Computed values

With r2SCAN+rVV10, we obtain for Mg19Cd5Te23 (Amm2) a formation energy of -0.87 eV/atom.

Calculations on Gd2Ti2O5S2 (I4/mmm) with r²SCAN yield a shear modulus of 66 GPa and a Young's modulus of 171 GPa.

With r²SCAN, we obtain for Sc4NiSb4 (P-43m) a net magnetic moment of 0.00 μB/atom.

Calculations on ScTa3N6 (Ia-3) with r²SCAN yield a shear modulus of 120 GPa and a Young's modulus of 312 GPa.